the gas-phase abstraction Pt(CH3)3Cp + CH3 → Pt(CH2)(CH3)2Cp + CH4; ωB97X-D3(BJ); Hirshfeld atomic charge of platinum in product 1 0.50 e; length of the newly formed C–H bond in the second product 1.10 Å; Mayer bond order of the second product's new carbon–hydrogen bond 1.00; Hirshfeld atomic charge of C in the second reaction product -0.17 e